Simulation summary

Zr2TaNbGe2 (zirconium tantalum niobium germanide) (Immm) by GGA-PBEsol => ΔEf -0.7 eV atom⁻¹
ThCu2Sb2 (P-3m1), +1.5% biaxial strain in the (0001) plane by SevenNet-l3i5 (machine-learned potential) => V/N 24 Å³/atom